First-principles data

Task: estimate the r2SCAN meta-GGA result for tetragonal YZr$_2$Se (space group P4/nmm, #129).
Answer: shear elastic modulus 42 GPa and tensile modulus 108 GPa

Q: What does r2SCAN meta-GGA give for antifluorite Ca$_2$Ge?
A: The shear elastic modulus is 27 GPa and the tensile modulus is 66 GPa.

Q: What does r2SCAN meta-GGA give for BeHgGe2As4 (space group I-42m)?
A: The shear elastic modulus is 42 GPa and the tensile modulus is 104 GPa.

Task: estimate the r2SCAN meta-GGA result for Ti$_3$ZnC$_2$ MAX phase.
Answer: shear elastic modulus 99.6 GPa and tensile modulus 246 GPa

Task: estimate the r2SCAN meta-GGA result for bridgmanite (MgSiO$_3$).
Answer: shear elastic modulus 177 GPa and tensile modulus 432 GPa
As measured, it has a shear modulus of 184.2 GPa (perovskite (GdFeO3 type), Hill average). As measured, MgSiO3 (phase not stated) has a Young's modulus of 90 GPa (ceramic).

Q: What does r2SCAN meta-GGA give for orthorhombic FeGa (space group Pnma, #62)?
A: The shear elastic modulus is 34 GPa and the tensile modulus is 94 GPa.

Task: estimate the r2SCAN meta-GGA result for tetragonal Ti$_2$Co$_3$CuGa$_2$ (space group P4$_2$/mcm, #132).
Answer: shear elastic modulus 86 GPa and tensile modulus 220 GPa

Task: estimate the r2SCAN meta-GGA result for monoclinic AuGaSe$_2$ (space group C2, #5).
Answer: shear elastic modulus 19 GPa and tensile modulus 48 GPa

Q: What does r2SCAN meta-GGA give for cubic ScCo$_2$In (space group Fm$\bar{3}$m, #225)?
A: The shear elastic modulus is 76 GPa and the tensile modulus is 182 GPa.

Task: estimate the r2SCAN+rVV10 result for Li2Bi4Se7 (space group P-3m1).
Answer: shear elastic modulus 12 GPa and tensile modulus 33 GPa

Task: estimate the r2SCAN+U result for orthorhombic BeMnO$_2$ (space group Pna2$_1$, #33).
Answer: shear elastic modulus 70 GPa and tensile modulus 183 GPa

Q: What does r2SCAN meta-GGA give for trigonal BaGeIrO$_6$ (space group P$\bar{3}$1c, #163)?
A: The shear elastic modulus is 43 GPa and the tensile modulus is 114 GPa.

Task: estimate the r2SCAN meta-GGA result for cubic Hg$_2$Ni$_2$O$_7$ (space group Fd$\bar{3}$m, #227).
Answer: shear elastic modulus 72 GPa and tensile modulus 192 GPa

Task: estimate the r2SCAN meta-GGA result for cubic ZnBe$_3$Se$_4$ (space group P$\bar{4}$3m, #215).
Answer: shear elastic modulus 47 GPa and tensile modulus 117 GPa

Q: What does r2SCAN meta-GGA give for NaCaSb (space group Pnma)?
A: The shear elastic modulus is 11 GPa and the tensile modulus is 29 GPa.

Q: What does r2SCAN meta-GGA give for orthorhombic MgThN$_2$ (space group Pnma, #62)?
A: The shear elastic modulus is 82.1 GPa and the tensile modulus is 210 GPa.